| Formula | Symmetry | Case | Functional | Atomic volume [A^3/atom] |
|---|---|---|---|---|
| K1 Li4 Rb3 Te4 | P-1, no. 2 | - | PBEsol+D4 | 30.1 |
| C2H6Se6 | P21/c, no. 14 | under uniaxial strain of -1% in the [010] direction | HSE06+D3 | 20.6 |